Calculated properties

Compound; Space group; System; Theory; Result
TaMoCo6; P-6m2, no. 187; under biaxial strain of -1.5% in the (0001) plane; PBE; near-Fermi-level density of states (DOS, window half-width ≈ 0.2 eV) 0.952 states/eV per atom
Mo3ReS6Se2; Cm, no. 8; -; r2SCAN+D3(BJ); E_form -0.8 eV per atom
tin carbide; P63mc, no. 186; -; r2SCAN; calculated direct band gap 0.973 eV
Ag3Al; Fm-3m, no. 225; -; EAM (force field); lowest ω_opt(Γ) (< 0 if imaginary) 109.0 1/cm